Computed values

Compound, Space group, Theory, "Near-Fermi-level density of states (DOS, window half-width ≈ 0.4 eV) [states/eV per atom]"
4Hb-TaSe2, P63/mmc, SCAN, 0.531